Computed values

Sc6In3PN2 (C2/m, No. 12) | LDA (remark: doubtful: it includes the strain energy of another functional's geometry) | alloy formation enthalpy from the R-3m parent compounds Sc2InN and Sc2InP 30.76 meV atom⁻¹